Simulation summary

In2Al5Sb7 [No. 44], neutral aluminum-on-indium antisite, supercell size: 28 atoms, reference: pure elements
functional: HSE06
remark: doubtful: it includes the strain energy of another functional's geometry
formation enthalpy: -0.17 eV

La2Ir3ZnGe4 [No. 21], neutral iridium-site vacancy (5-fold site), supercell size: 30 atoms, reference: pure elements
functional: r²SCAN
formation enthalpy: 1.45 eV